Calculated properties

formula & symmetry & case & method & remark & result \\
\hline
Mn₃NiLi₂O₈ & R3̄m, no. 166 & +0.5% equibiaxial strain in (0001) & SevenNet-l3i5+D3(BJ) (machine-learned potential) & not the ground state & energy relative to the unstrained cell 0.373 meV/atom; mean in-plane stress, positive in tension 1.173 GPa \\
Ga₃InTe₄ & P3m1, no. 156 & - & HSE06@PBE & - & calculated smallest direct gap 0.811 eV \\
CdCaF₄ & P4/nmm, no. 129 & - & PBE+D3(BJ) & - & density 4.322 g/cm³; mean distance to the nearest neighbour 2.224 Å; lattice constant a 4.322 Å; lattice constant c 9.397 Å; mean distance from the Cd site to its 5 nearest neighbours 2.180 Å \\
V₂SiN₂S₂ & P6̄m2, no. 187 & - & PBEsol & doubtful & shear modulus (Hill average) 124.7 GPa; Young's modulus (Hill average) 310.6 GPa; elastic constant C11 377.2 GPa; elastic constant C12 179.4 GPa; elastic constant C13 78.29 GPa; elastic constant C33 407.6 GPa \\
HgCaMg₂O₄ & R3m, no. 160 & under an applied pressure of 20 GPa & r²SCAN+D3(BJ) & doubtful & hole mass (harmonic mean over directions) 1.935 m_e \\
VTaO4 & Cmc21 & at 10 GPa & PBEsol & - & largest spin moment on one atom 1.860 μB \\
CuAu-ordered GaInSb₂ & - & under uniaxial strain of +2.4% in the [100] direction, other dimensions fixed & PBE & without LO-TO splitting & highest zone-center phonon frequency 194 cm⁻¹ \\
Co₃NiZr₂ & R3̄m, no. 166 & - & MACE-MPA-0 (machine-learned potential) & - & bulk modulus 174 GPa \\
InAsAl₂P₄ & P3m1, no. 156 & - & PET-MAD-S 1.6 (machine-learned potential) & - & formation energy -0.3 eV per atom \\
Sb₂AlFeO₆ & Pmm2, no. 25 & - & PBE & not the ground state; doubtful & mean electron effective mass 2.02 electron masses \\
NbZrN₂ & P3m1, no. 156 & - & PBE & - & density of states within about 0.4 eV of the Fermi level 0.413 states/eV per atom \\
HfSi₃C₂Ge₂ & Pm, no. 6 & - & LAK & - & density of states within about 0.2 eV of the Fermi level 0.057 states/eV per atom \\